Na3MoRh2As3 [P21/m] by PET-OMAD, Reuss's bound at 300 K (on a structure that the potential relaxed and DFT didn't) => bulk modulus in the Reuss approximation at 300 K computed with a machine-learned force field 39 GPa
Ba(OH)2·H2O [Pm] by PET-MAD, Reuss's bound at 300 K (on a structure that the potential relaxed and DFT didn't) => bulk modulus in the Reuss approximation at 300 K computed with a machine-learned force field 37 GPa
Zr4AsTe3 [P-6m2] by PET-OMat, Reuss's bound at 300 K (on a structure that the potential relaxed and DFT didn't) => bulk modulus in the Reuss approximation at 300 K computed with a machine-learned force field 91 GPa
CdMnOF2 [Cc] by a learned potential, Reuss's bound at 300 K, on a structure that the potential relaxed and DFT didn't => bulk modulus in the Reuss approximation at 300 K computed with a machine-learned force field 79.7 GPa
ReOs6 [Pnma] by a learned potential, Reuss's bound at 300 K, on a structure that the potential relaxed and DFT didn't => bulk modulus in the Reuss approximation at 300 K computed with a machine-learned force field 404 GPa
MnFeBe4 [P-3m1] by PET-OMat, Reuss's bound at 300 K (on a structure that the potential relaxed and DFT didn't) => bulk modulus in the Reuss approximation at 300 K computed with a machine-learned force field 147 GPa
Cu4SiAs2P6 [P-1] by a learned potential, Reuss's bound at 300 K, on a structure that the potential relaxed and DFT didn't => bulk modulus in the Reuss approximation at 300 K computed with a machine-learned force field 86.7 GPa
LuCuW2O8 [P-1] by a learned potential, Reuss's bound at 300 K, on a structure that the potential relaxed and DFT didn't => bulk modulus in the Reuss approximation at 300 K computed with a machine-learned force field 96.2 GPa
GaBO3 [R-3c] by PET-OMAD, Reuss's bound at 300 K (on a structure that the potential relaxed and DFT didn't) => bulk modulus in the Reuss approximation at 300 K computed with a machine-learned force field 191 GPa
FeRuO4 [Cmmm] by PET-OMat, Reuss's bound at 300 K (on a structure that the potential relaxed and DFT didn't) => bulk modulus in the Reuss approximation at 300 K computed with a machine-learned force field 175 GPa
Sr2Cr(BO3)2 [C2/m] by a learned potential, Reuss's bound at 300 K, on a structure that the potential relaxed and DFT didn't => bulk modulus in the Reuss approximation at 300 K computed with a machine-learned force field 78.6 GPa
LaCeTeF4 [P63mc] by a learned potential, Reuss's bound at 300 K, on a structure that the potential relaxed and DFT didn't => bulk modulus in the Reuss approximation at 300 K computed with a machine-learned force field 94.5 GPa